Simulation summary

## Ag1 O2 Y1 (R-3m)
DFT-HSE06 results
calculated least direct gap: 4.36 eV
density: 5.75 g/cm³
energy above competing phases: -20 meV/atom

## Ga2 Hg2 K1 (I4/mmm)
DFT-PBE results
calculated band gap: 0.0 eV